Calculated properties

Within DFT (r2SCAN), an O atom (bonded to 1 Ga and 3 Zn; 3.21 Å from the defect) at interstitial H (charge -1; as H on metal; nearest metals Zn at 1.6 Å, Ga at 2.6 Å, Zn at 2.7 Å, Zn at 3.0 Å and Ga at 3.0 Å) in Ga-Zn-O in the amorphous phase (Ga:Zn at. ratio 1:5) (remark: such values missed their lab check; a learned potential made the glass; usually not the lowest form at this charge; includes a lasting rearrangement of the glass) is found to have a ¹⁷O quadrupolar coupling constant C_Q of -1.53 MHz and an asymmetry ηQ of the quadrupole coupling tensor of 0.19.

An O atom (bonded to 1 In and 3 Zn; 2.78 Å from the defect) at an O vacancy holding two H (charge +2; as one H on metal and a hydroxyl; the missing O was bonded to 2 In and 2 Zn; nearest metals In at 2.1 Å, Zn at 2.1 Å, Zn at 2.4 Å, In at 2.8 Å and Zn at 3.0 Å) in In-Zn-O in the amorphous phase (In:Zn at. ratio 1:2) was studied in LAK on r2SCAN geometries (remark: such values missed their lab check; a learned potential made the glass), where its ¹⁷O quadrupolar coupling constant C_Q equals -1.33 MHz.

Within DFT (r2SCAN), an O atom (bonded to 2 In and 2 Ga; 3.96 Å from the defect) at interstitial H (charge -1; as a hydroxyl; nearest metals Zn at 2.6 Å, In at 2.9 Å, In at 2.9 Å, Ga at 3.0 Å and In at 3.1 Å) in a-In–Ga–Zn–O with cation ratio In:Ga:Zn = 3:1:1 (remark: such values missed their lab check; a learned potential made the glass; it may ionize in a larger cell; metals trap two of the electrons, and in HSE06 such forms are almost never as stable as charge +1) is found to have a ¹⁷O quadrupolar coupling constant C_Q of 1.62 MHz and an asymmetry ηQ of the quadrupole coupling tensor of 0.78.

Within LAK on r2SCAN geometries, an O atom (bonded to 1 In and 2 Ga; 2.45 Å from the defect) at an O vacancy (charge 0; the missing O was bonded to 1 In and 2 Ga; nearest metals Ga at 1.6 Å, In at 1.9 Å, Ga at 2.4 Å, Zn at 2.8 Å and In at 3.6 Å) in a-In–Ga–Zn–O with cation ratio In:Ga:Zn = 1:2:1 (remark: such values missed their lab check; a learned potential made the glass) is found to have a ¹⁷O quadrupolar coupling constant C_Q of 6.03 MHz.

Within LAK on r2SCAN geometries, an O atom (bonded to 1 In, 2 Ga and 1 Zn; 3.53 Å from the defect) at an O vacancy with one H 3.5 Å away (charge -1; as H on metal; the missing O was bonded to 3 In and 1 Ga; the metals nearest to the vacant site are In at 1.6 Å, In at 1.8 Å, In at 2.2 Å, Zn at 3.5 Å and Ga at 3.6 Å) in amorphous InGaZnO4 (remark: such values missed their lab check; a learned potential made the glass; metals trap two of the electrons, and in HSE06 such forms are almost never as stable as charge +1) is found to have a ¹⁷O quadrupolar coupling constant C_Q of -2.35 MHz.

An O atom (bonded to 3 In; to 3 In and 1 Zn without the defect; 3.74 Å from the defect) at an O vacancy (charge +2; the missing O was bonded to 1 In and 2 Zn; nearest metals In at 2.2 Å, Zn at 2.3 Å, Zn at 2.5 Å, In at 3.2 Å and In at 3.7 Å) in In-Zn-O in the amorphous phase (In:Zn at. ratio 5:1) was studied in DFT (r2SCAN) (remark: such values missed their lab check; a learned potential made the glass), where its ¹⁷O quadrupolar coupling constant C_Q equals 5.46 MHz and its asymmetry ηQ of the quadrupole coupling tensor equals 0.08.

Within HSE06 on r2SCAN geometries, an O atom (bonded to 3 In and 1 Zn at 1.96 to 2.63 Å) in a-In–Ga–Zn–O with cation ratio In:Ga:Zn = 2:1:2 (quenched structure 6, no defects) (remark: such values missed their lab check; a learned potential made the glass) is found to have a ¹⁷O quadrupolar coupling constant C_Q of 5.28 MHz.

An O atom (bonded to 1 In and 3 Ga at 1.94 to 2.18 Å) in In-Ga-O in the amorphous phase (In:Ga at. ratio 1:1) (quenched structure 6, no defects) was studied in HSE06 on r2SCAN geometries (remark: such values missed their lab check; a learned potential made the glass), where its ¹⁷O quadrupolar coupling constant C_Q equals 2.18 MHz.

An O atom (bonded to 2 In and 1 Ga; 2.91 Å from the defect) at an O vacancy (charge 0; the missing O was bonded to 1 In and 2 Ga; nearest metals In at 1.8 Å, Ga at 1.8 Å, Ga at 2.7 Å, Ga at 3.0 Å and In at 3.6 Å) in amorphous In-Ga oxide (In:Ga = 2:1) was studied in DFT (r2SCAN) (remark: such values missed their lab check; a learned potential made the glass; the structure isn't a minimum in HSE06; it may ionize in a larger cell), where its ¹⁷O quadrupolar coupling constant C_Q equals -4.64 MHz and its asymmetry ηQ of the quadrupole coupling tensor equals 0.85.

An O atom (bonded to 1 In and 2 Ga; 3.26 Å from the defect) at interstitial H (charge -1; as a hydroxyl; nearest metals Ga at 2.5 Å, Ga at 2.6 Å, In at 2.8 Å, Ga at 2.8 Å and Ga at 3.6 Å) in amorphous In-Ga-Zn oxide (In:Ga:Zn = 1:4:1) was studied in HSE06 on r2SCAN geometries (remark: such values missed their lab check; a learned potential made the glass; metals trap two of the electrons, and in HSE06 such forms are almost never as stable as charge +1), where its ¹⁷O quadrupolar coupling constant C_Q equals 5.52 MHz.

Within HSE06 on r2SCAN geometries, an O atom (bonded to 4 Zn; 2.90 Å from the defect) at an O vacancy holding one H (charge -1; as H on metal; the missing O was bonded to 1 In, 1 Ga and 2 Zn; nearest metals In at 2.0 Å, Zn at 2.0 Å, Zn at 2.1 Å, Ga at 2.2 Å and Zn at 3.4 Å) in amorphous In-Ga-Zn oxide (In:Ga:Zn = 1:1:2) (remark: such values missed their lab check; a learned potential made the glass; metals trap two of the electrons, and in HSE06 such forms are almost never as stable as charge +1) is found to have a ¹⁷O quadrupolar coupling constant C_Q of 2.78 MHz.

An O atom (bonded to 4 Zn; 3.49 Å from the defect) at interstitial H (charge +1; as a hydroxyl; nearest metals Zn at 2.3 Å, Zn at 2.4 Å, Zn at 2.5 Å, Zn at 2.8 Å and In at 3.3 Å) in In-Zn-O in the amorphous phase (In:Zn at. ratio 1:3) was studied in HSE06 on r2SCAN geometries (remark: such values missed their lab check; a learned potential made the glass; includes a lasting rearrangement of the glass), where its ¹⁷O quadrupolar coupling constant C_Q equals 2.00 MHz.